First-principles data

When C9H17NO4 (P2_1, no. 4) is calculated with r2SCAN+rVV10, the electrons per atom (filled shells, C 2p) is 2.8, the band centre from the valence band top (filled shells, C 2p) is -4.94 eV, the electrons per atom (filled shells, H 1s) is 0.7, the band centre from the valence band top (filled shells, H 1s) is -5.15 eV, the electrons per atom (filled shells, O 2p) is 4.8 and the band centre from the valence band top (filled shells, O 2p) is -3.68 eV. When BaAu10Bi (Pmmm, no. 47) is calculated with r²SCAN, the electrons per atom (filled shells, Ba 5p) is 6.0, the band centre from the Fermi level (filled shells, Ba 5p) is -13.69 eV, the electrons per atom (filled shells, Au 5d) is 9.8, the band centre from the Fermi level (filled shells, Au 5d) is -4.31 eV, the electrons per atom (filled shells, Bi 6s) is 2.0 and the band centre from the Fermi level (filled shells, Bi 6s) is -10.92 eV. We ran r²SCAN on CsK3Sb2O5 (Cm, no. 8) and found that its electrons per atom (filled shells, Sb 5p) is 1.8, its band centre from the valence band top (filled shells, Sb 5p) is -2.83 eV, its electrons per atom (filled shells, O 2p) is 5.1 and its band centre from the valence band top (filled shells, O 2p) is -1.83 eV. When ordered Zr2.5Ti2.5Sn3 (Amm2, no. 38) is calculated with r²SCAN, the electrons per atom (filled shells, Sn 5p) is 3.1 and the band centre from the Fermi level (filled shells, Sn 5p) is -2.89 eV. We ran r2SCAN+rVV10 on KLiThTe3 (P2_1/m, no. 11) and found that its electrons per atom (filled shells, K 3p) is 6.0, its band centre from the valence band top (filled shells, K 3p) is -13.52 eV, its electrons per atom (filled shells, Th 6d) is 2.4, its electrons per atom (filled shells, Th 5f) is 0.6, its band centre from the valence band top (filled shells, Th 5f) is -0.81 eV and its electrons per atom (filled shells, Te 5s) is 1.7. We ran r²SCAN on Dy2Au2Sn (P4_2/mnm, no. 136) and found that its electrons per atom (filled shells, Dy 5d) is 2.2, its band centre from the Fermi level (filled shells, Dy 5d) is -2.89 eV, its electrons per atom (filled shells, Au 5d) is 9.5, its band centre from the Fermi level (filled shells, Au 5d) is -5.36 eV, its electrons per atom (filled shells, Sn 5s) is 1.5 and its band centre from the Fermi level (filled shells, Sn 5s) is -7.51 eV. When PtV5Te12 (Cm, no. 8) is calculated with r2SCAN+rVV10, the electrons per atom (filled shells, Te 5p) is 4.3 and the band centre from the Fermi level (filled shells, Te 5p) is -2.72 eV. When PbFeIn2O6 (R3) is calculated with r2SCAN+U, the electrons per atom (filled shells, In 5s) is 0.6, the band centre from the Fermi level (filled shells, In 5s) is -6.04 eV, the electrons per atom (filled shells, In 5p) is 0.7, the band centre from the Fermi level (filled shells, In 5p) is -4.42 eV, the electrons per atom (filled shells, O 2p) is 5.0 and the band centre from the Fermi level (filled shells, O 2p) is -3.47 eV. When NbVMoRu (P4mm) is calculated with r²SCAN, the electrons per atom (filled shells, Ru 4d) is 7.3 and the band centre from the Fermi level (filled shells, Ru 4d) is -3.20 eV. When SrRh2SnAs (P4/nmm) is calculated with r²SCAN, the electrons per atom (filled shells, As 4s) is 1.6, the band centre from the Fermi level (filled shells, As 4s) is -11.98 eV, the electrons per atom (filled shells, As 4p) is 3.7 and the band centre from the Fermi level (filled shells, As 4p) is -4.30 eV. When La8Ru2Rh3 (C2/m, no. 12) is calculated with r²SCAN, the electrons per atom (filled shells, La 5d) is 2.0, the band centre from the Fermi level (filled shells, La 5d) is -1.94 eV, the electrons per atom (filled shells, La 4f) is 0.2, the band centre from the Fermi level (filled shells, La 4f) is -1.91 eV, the electrons per atom (filled shells, Ru 4d) is 7.5 and the band centre from the Fermi level (filled shells, Ru 4d) is -1.99 eV. We ran r²SCAN on YRh2IrC (P4/mmm, no. 123) and found that its electrons per atom (filled shells, Y 4d) is 2.0, its band centre from the Fermi level (filled shells, Y 4d) is -3.47 eV, its electrons per atom (filled shells, Rh 4d) is 8.2, its band centre from the Fermi level (filled shells, Rh 4d) is -2.97 eV, its electrons per atom (filled shells, Ir 5d) is 7.7 and its band centre from the Fermi level (filled shells, Ir 5d) is -3.51 eV. We ran r2SCAN+U+rVV10 on NH4Co(HCO2)Cl2 (C2/c, no. 15) and found that its electrons per atom (filled shells, C 2p) is 1.9, its band centre from the valence band top (filled shells, C 2p) is -6.42 eV, its electrons per atom (filled shells, O 2p) is 4.8, its band centre from the valence band top (filled shells, O 2p) is -3.91 eV, its electrons per atom (filled shells, Cl 3p) is 5.7 and its band centre from the valence band top (filled shells, Cl 3p) is -1.85 eV. When CeIn2GaCl6 (P2_1/c, no. 14) is calculated with r2SCAN+U, the electrons per atom (filled shells, Ga 4s) is 1.9, the band centre from the valence band top (filled shells, Ga 4s) is -3.32 eV, the electrons per atom (filled shells, Ga 4p) is 0.8, the electrons per atom (filled shells, Cl 3p) is 5.4 and the band centre from the valence band top (filled shells, Cl 3p) is -3.09 eV. When SrMgZn2Ga (I4mm) is calculated with r²SCAN, the electrons per atom (filled shells, Zn 3d) is 10, the band centre from the Fermi level (filled shells, Zn 3d) is -7.34 eV, the electrons per atom (filled shells, Ga 4s) is 1.6, the band centre from the Fermi level (filled shells, Ga 4s) is -6.25 eV, the electrons per atom (filled shells, Ga 4p) is 3.6 and the band centre from the Fermi level (filled shells, Ga 4p) is -2.12 eV. When Eu2Zn2P3 (C2/m, no. 12) is calculated with r²SCAN, the electrons per atom (filled shells, Eu 5d) is 1.7, the electrons per atom (filled shells, Eu 4f) is 6.9, the band centre from the Fermi level (filled shells, Eu 4f) is -0.43 eV, the electrons per atom (filled shells, Zn 3d) is 10, the band centre from the Fermi level (filled shells, Zn 3d) is -8.17 eV and the electrons per atom (filled shells, P 3p) is 4.1. We ran r²SCAN on Sr3InTi2O9 (P-3m1) and found that its electrons per atom (filled shells, O 2p) is 5.0 and its band centre from the Fermi level (filled shells, O 2p) is -1.92 eV. When Mo3FePtN (P2_13, no. 198) is calculated with r²SCAN, the electrons per atom (filled shells, N 2p) is 4.0 and the band centre from the Fermi level (filled shells, N 2p) is -6.34 eV. When ScPd6As (P4/mmm) is calculated with r²SCAN, the electrons per atom (filled shells, Sc 3d) is 1.7, the band centre from the Fermi level (filled shells, Sc 3d) is -2.83 eV, the electrons per atom (filled shells, Pd 4d) is 9.3, the band centre from the Fermi level (filled shells, Pd 4d) is -2.93 eV, the electrons per atom (filled shells, As 4s) is 1.7 and the band centre from the Fermi level (filled shells, As 4s) is -11.43 eV. We ran r²SCAN on Ni4Ge3Te (Pmm2, no. 25) and found that its electrons per atom (filled shells, Ni 3d) is 8.9, its band centre from the Fermi level (filled shells, Ni 3d) is -2.36 eV, its electrons per atom (filled shells, Ge 4s) is 1.6, its band centre from the Fermi level (filled shells, Ge 4s) is -8.89 eV, its electrons per atom (filled shells, Ge 4p) is 2.8 and its band centre from the Fermi level (filled shells, Ge 4p) is -3.71 eV. When ordered Nb2Sn0.5Ge0.5C (P-6m2, no. 187) is calculated with r²SCAN, the electrons per atom (filled shells, Ge 4s) is 1.4, the band centre from the Fermi level (filled shells, Ge 4s) is -8.98 eV, the electrons per atom (filled shells, Ge 4p) is 2.8, the band centre from the Fermi level (filled shells, Ge 4p) is -3.16 eV, the electrons per atom (filled shells, C 2p) is 3.2 and the band centre from the Fermi level (filled shells, C 2p) is -4.69 eV. We ran r²SCAN on Ca6PdAg2 (Immm, no. 71) and found that its electrons per atom (filled shells, Pd 4d) is 9.7, its band centre from the Fermi level (filled shells, Pd 4d) is -2.51 eV, its electrons per atom (filled shells, Ag 4d) is 9.9 and its band centre from the Fermi level (filled shells, Ag 4d) is -5.27 eV. When Ba2InRhO6 (Fm-3m) is calculated with r²SCAN, the electrons per atom (filled shells, Rh 4d) is 6.7, the band centre from the Fermi level (filled shells, Rh 4d) is -4.34 eV, the electrons per atom (filled shells, O 2p) is 5.1 and the band centre from the Fermi level (filled shells, O 2p) is -2.80 eV. When CsTlSO4 (Cmcm) is calculated with r²SCAN, the electrons per atom (filled shells, S 3p) is 1.2, the band centre from the valence band top (filled shells, S 3p) is -6.13 eV, the electrons per atom (filled shells, O 2p) is 4.9 and the band centre from the valence band top (filled shells, O 2p) is -2.86 eV.